Calculated properties

Task: estimate the PBE+D3 result for Cd2Mg2S3Se (space group Pmm2, no. 25).
Answer: calculated band gap 1.80 eV

Task: estimate the HSE06@PBE result for YInN2 (space group P4/nmm, no. 129) (uniaxial strain ∥ [110]: -0.8%).
Answer: calculated band gap 1.69 eV